DFT results

Calculations on tetragonal Li4OBr2 in I4/mmm with r²SCAN+D4 yield a density of 3.26 g/cm³ and an energy above competing phases of 7 meV/atom.

Calculations on monoclinic InScS3 in P21/m with r²SCAN+rVV10 yield an energy of formation of -1.41 eV per atom.

With r²SCAN+rVV10, we obtain for orthorhombic Au2BaSiSe4 in I222 an energy of formation of -0.84 eV per atom.

With r2SCAN, we obtain for orthorhombic Sn2CuCoSc2 in Pmc21 a volume of 18.8 Å³ per atom.

Calculations on hexagonal GaV4C3 in P63/mmc with r2SCAN yield a bulk modulus of 237 GPa.

With r2SCAN, we obtain for the (110) face of orthorhombic ZnCu2GeTe2S2 in Pmn21 a surface energy of 0.25 J/m².

With r2SCAN, we obtain for the (112) surface of HfNb3 in Immm a surface energy of 2.04 J/m².

Calculations on Ba7Sr5Mo4N16 in P21 with r2SCAN yield a shear modulus of 29 GPa and a Young's modulus of 74 GPa.